Calculations on TiPd₂Zn₃ (P4mm) with HSE06 yield a formation energy of -0.50 eV per atom.
Calculations on Eu4SeTe3 (R-3m) with SevenNet-0 (machine-learned potential) yield a formation energy of -1.79 eV per atom.